First-principles data

| formula | symmetry | theory | remark | calculated band gap [eV] |
|---|---|---|---|---|
| AgNaRbP | P21/m | HSE06 hybrid DFT | - | 1.52 |
| LiCdSb | F-43m | HSE06 hybrid DFT | - | 1.05 |
| Ba8As4OF2 | I4/mmm | HSE06 hybrid DFT | - | 1.21 |
| GaCuRhNb | F-43m | HSE06 hybrid DFT | - | 0.51 |
| PuZnKS3 | Cmcm | HSE06 hybrid DFT | - | 2.23 |
| V2K2Rb2O7 | C2/m | HSE06 hybrid DFT | - | 5.07 |
| Ti4SrO8 | P-1 | HSE06 hybrid DFT | - | 1.59 |
| MnBeKS3 | Cmcm | r2SCAN meta-GGA | - | 0.45 |
| WVCa2O6 | P21/c | HSE06 hybrid DFT | - | 1.29 |
| ZrGa2Br4Cl2 | C2/m | r²SCAN+rVV10 | - | 2.51 |
| PbSb2Te4 | R-3m | HSE06 hybrid DFT | - | 0.61 |
| Hg3SnO2F6 | P-3m1 | r²SCAN+rVV10 | - | 2.22 |
| C8H20ClLiO8 | C2/c | HSE06 hybrid DFT | - | 7.57 |
| LiPa2PuS4 | P2/m | r2SCAN meta-GGA | - | 0.00 |
| VNiTaS4 | Imma | HSE06 hybrid DFT | - | 0.00 |
| BiSbS3 | Pnma | HSE06 hybrid DFT | - | 1.71 |
| TiScRbBr6 | C2/c | HSE06 hybrid DFT | - | 2.17 |
| FeLi6H8 | Fm-3m | HSE06 hybrid DFT | - | 3.11 |
| AlInO3 | R-3 | HSE06 hybrid DFT | - | 4.33 |
| Ga2PoSe4 | I4/m | r²SCAN+rVV10 | - | 1.65 |
| stillwellite-type BaBAsO5 | - | HSE06 hybrid DFT | - | 5.82 |
| Ca3FeScSi3O12 | Ia-3 | HSE06 hybrid DFT | - | 4.14 |
| BeCsBr3 | C2/m | HSE06 hybrid DFT | - | 6.16 |
| Na2BO2(OH) | Pnma | HSE06 hybrid DFT | - | 5.73 |
| FeCoSi2 | Cm | r2SCAN meta-GGA | - | 0.00 |
| Au2Sr | P6/mmm | HSE06 hybrid DFT | - | 0.00 |
| C3H12NNaO8P2 | P-1 | HSE06 hybrid DFT | - | 6.67 |
| LaIrPdGe2 | I-4m2 | HSE06 hybrid DFT | - | 0.00 |
| ZrY5 | Cmmm | r2SCAN meta-GGA | - | 0.00 |
| Au4Ba2GeSi3 | P-4m2 | HSE06 hybrid DFT | - | 0.00 |
| Li2RbBN2 | I4/mmm | HSE06 hybrid DFT | - | 4.45 |
| Nd2PrLaO4Se3 | Amm2 | HSE06 hybrid DFT | 4f levels left out | 2.16 |